First-principles data

film of hexagonal perovskite Ba$_5$Nb$_4$O$_{15}$(0001) on orthorhombic RuSb$_2$(010) / r²SCAN+rVV10 / W$_{sep}$: 0.30 J m-2 / smallest cross-interface atomic separation: 3.30 angstrom / interface dipole potential step ΔV: -0.72 eV
film of cubic Lu$_2$O$_3$(110) on cubic InP(110) / r²SCAN+rVV10 / W$_{sep}$: 0.75 J m-2 / smallest cross-interface atomic separation: 2.19 angstrom / interface dipole potential step ΔV: -1.49 eV
VCoSi contact on ZnO(000-1) / r²SCAN / areal energy density of the interface: 0.34 J m-2
In0.9375Al0.0625As/CdSe on GaSb(110) / HSE06 + spin-orbit coupling (remark: this method failed a lab check: barrier for electrons) / conduction-band offset (CdSe minus In$_{0.9375}$Al$_{0.0625}$As): 0.226 eV
crystalline Hf$_3$AlC$_4$ in contact with amorphous ZrO$_2$ / r²SCAN (remark: a learned potential made the glass) / Φ$_m$,vac (separated metal slab): 4.225 eV / unrelaxed work of separation: 2.370 J m-2
Ga(010) coating on BN(0001) (layered boron nitride structure) / r²SCAN+rVV10 / interface distance d$_{int}$: 3.72 angstrom
amorphous Zn$_{0.6}$Ti$_{0.4}$O$_{1.4}$/GaN / r²SCAN with hybrid band edges (remark: a learned potential made the glass) / valence band offset (barrier for holes from GaN into Zn$_{0.6}$Ti$_{0.4}$O$_{1.4}$): 0.947 eV
monolayer PtSTe stacked on monolayer SnS / r²SCAN+rVV10 / adhesion energy: 18.42 meV/Å^2 / vertical distance between the layers: 3.528 angstrom / potential step due to the interface dipole: 0.016 eV
trigonal GeO$_2$(10-10) covered by orthorhombic Co$_2$Si(001) / r²SCAN+rVV10 with HSE06 band edges (remark: this method failed a lab check: a barrier's change between two metals on one substrate) / n-type SBH: 1.31 eV / p-type SBH: 4.12 eV
Mo$_2$S$_3$ contact on GaSb(110) / r²SCAN with HSE06 band edges (remark: this method failed its lab check) / n-type SBH: 0.58 eV / p-type SBH: -0.05 eV
LaS on GaN(0001) / r²SCAN / areal energy density of the interface: 1.38 J m-2
crystalline Ta$_3$HfN$_4$ in contact with amorphous Al$_2$O$_3$, interfacial oxygen 2 nm⁻² / r²SCAN with HSE06 band edges (remark: a learned potential made the glass; doubtful) / p-type SBH: 3.055 eV